{"compound": "Al5PdTb", "space_group": "P4/mmm, tetragonal", "method": "PBEsol", "C13 [GPa]": 52.04, "C33 [GPa]": 195.0, "C44 [GPa]": 61.25, "maximum local spin moment [μ_B]": 5.899, "ν (Hill average)": 0.219, "polycrystalline longitudinal sound velocity [km/s]": 5.851}
{"compound": "Zn3Rh12Cr", "space_group": "P4/mmm, tetragonal", "method": "PBEsol", "C13 [GPa]": 204.9, "C33 [GPa]": 327.6, "C44 [GPa]": 134.8, "maximum local spin moment [μ_B]": 1.090, "ν (Hill average)": 0.317, "polycrystalline longitudinal sound velocity [km/s]": 5.790}
{"compound": "Tl2TeO4", "space_group": "I4/mmm, tetragonal", "method": "PBEsol", "C13 [GPa]": 38.07, "C33 [GPa]": 50.09, "C44 [GPa]": 2.68, "ν (Hill average)": 0.348}
{"compound": "Be2Zn2STe3", "space_group": "R3m", "method": "GAM", "C13 [GPa]": 21.56, "C33 [GPa]": 104.2, "C44 [GPa]": 27.10, "ν (Hill average)": 0.232, "polycrystalline longitudinal sound velocity [km/s]": 4.288, "polycrystalline transverse sound velocity [km/s]": 2.532}